At the DFT (r2SCAN) level, a freestanding (110) thin film (t = 1.05 nm) of ruthenium monoaluminide in Pm-3m, no. 221 (slab of 5 atomic layers, ordered O adlayer (7.9 atoms/nm²) on the top surface) (remark: magnetic here, unlike the bulk, perhaps spuriously; functionals differ widely on its moments) shows a largest atomic magnetic moment of 0.60 μB, a lowest atomic magnetic moment (negative if opposed to the largest) of -0.02 μB and a net sum of the atomic magnetic moments (per 11-atom cell) of 1.79 μB. According to r2SCAN+rVV10, the reaction [C4H7O]* + Hf(MeCp)2Me(OMe) → Me* + [C4H7O]Hf(MeCp)2(OMe)* (Hf(MeCp)2Me(OMe) = methoxo(methyl)bis(methylcyclopentadienyl)hafnium) at a full inhibitor layer of butanal (bound by butanal → C4H7O* + ½ H2; 3.8 per nm²) on bare (0001) face of ruthenium (simulation cell cross-section 1.57 nm²) (remark: an unconfirmed saddle) has a Bader charge of the reacting Ru atom at the transition state of 0.25 e, a Bader charge of the reacting O atom at the transition state of -1.14 e, a Bader charge of the reacting Hf atom at the transition state of 2.24 e and a Bader charge of the reacting C atom at the transition state of -0.45 e.